Calculations on non-crystalline B22Fe73Si5 with r²SCAN (remark: a learned potential made the glass) yield a ρ of 7.10 g/cc.
With r2SCAN with HSE06's shift, we obtain for Ge7S85Te8 glass (remark: a learned potential made the glass) a n at 1550 nm of 2.202.
With r2SCAN+rVV10, we obtain for amorphous Al54Y46 oxynitride with 12% N (remark: a learned potential made the glass) a specific heat capacity in the harmonic approximation at 100 K of 0.204 J/g·K, a specific heat capacity in the harmonic approximation at 150 K of 0.324 J/g·K, a specific heat capacity in the harmonic approximation at 200 K of 0.421 J/g·K, a specific heat capacity in the harmonic approximation at 250 K of 0.497 J/g·K, a specific heat capacity in the harmonic approximation at 300 K of 0.554 J/g·K and a specific heat capacity in the harmonic approximation at 400 K of 0.630 J/g·K.
Calculations on amorphous Zn47Sn37Ga16 oxide with r2SCAN+rVV10 (remark: a learned potential made the glass) yield a high-frequency dielectric constant ε_∞ of 4.17 and a static dielectric constant ε_0 of 15.6.
Calculations on Ge33S11Sb26Te30 glass with r2SCAN+rVV10 (remark: a learned potential made the glass; this method failed its lab check; its conductivities tend to be low) yield a κ at 300 K in the Allen-Feldman model of 0.165 W/mK and a coefficient of thermal diffusivity at 300 K of 0.124 mm²/s.
Calculations on amorphous Zn36Ga33W17In14 oxide with r2SCAN+rVV10 (remark: a learned potential made the glass; this method failed its lab check; its conductivities tend to be low) yield a thermal conductivity at 600 K from Allen-Feldman theory of 0.742 W/mK.
Calculations on As13Sb17Te70 glass with r2SCAN+rVV10 (remark: a learned potential made the glass) yield a specific heat capacity in the harmonic approximation at 500 K of 0.207 J/g·K and a specific heat capacity in the harmonic approximation at 600 K of 0.207 J/g·K.
Calculations on amorphous Zr36La26Si26Hf12 oxide with r2SCAN+rVV10 (remark: a learned potential made the glass; this method failed its lab check; its conductivities tend to be low) yield a thermal conductivity at 600 K from Allen-Feldman theory of 0.886 W/mK.
Calculations on Si0.89Al0.11OxNy glass (N/(N+O) = 0.85) with r2SCAN+rVV10 (remark: a learned potential made the glass) yield a ρ of 3.00 g/cc.
Calculations on C0.51H0.28Si0.21 glass (mass density 2.037 g cm⁻³) with r2SCAN+rVV10 (remark: a learned potential made the glass; the alloy has partly unmixed; this method failed its lab check; its conductivities tend to be low) yield a thermal conductivity at 100 K from Allen-Feldman theory of 0.336 W/mK, a thermal conductivity at 150 K from Allen-Feldman theory of 0.501 W/mK, a thermal conductivity at 200 K from Allen-Feldman theory of 0.619 W/mK, a thermal conductivity at 250 K from Allen-Feldman theory of 0.702 W/mK, a thermal conductivity at 400 K from Allen-Feldman theory of 0.838 W/mK and a thermal conductivity at 500 K from Allen-Feldman theory of 0.883 W/mK.
Calculations on Ti0.51Pb0.4Nb0.09O1.645 glass with r2SCAN+rVV10 (remark: a learned potential made the glass; this method failed its lab check; its conductivities tend to be low) yield a κ at 300 K in the Allen-Feldman model of 0.659 W/mK and a coefficient of thermal diffusivity at 300 K of 0.299 mm²/s.
Calculations on Si0.45Mg0.44Ta0.06La0.05O1.565 glass with HSE (remark: a learned potential made the glass) yield a theoretical gap with tail states of 5.387 eV.
Calculations on amorphous Ge49Se51 with r2SCAN+rVV10 (remark: a learned potential made the glass) yield a high-frequency dielectric constant ε_∞ of 11.7 and a static dielectric constant ε_0 of 23.3.
With r2SCAN+rVV10, we obtain for Ge15Se85 glass (remark: a learned potential made the glass) a high-frequency dielectric constant ε_∞ of 6.97 and a static dielectric constant ε_0 of 8.64.
With r2SCAN with HSE06's shift, we obtain for Si0.63Al0.37OxNy glass (N/(N+O) = 0.17) (remark: a learned potential made the glass) a theoretical Tauc gap energy E_T of 5.792 eV and a n at 633 nm of 1.621.
With r2SCAN+rVV10, we obtain for C0.53B0.28Si0.19 glass (mass density 2.455 g cm⁻³) (remark: a learned potential made the glass) a scalar pressure P of -5.4 GPa.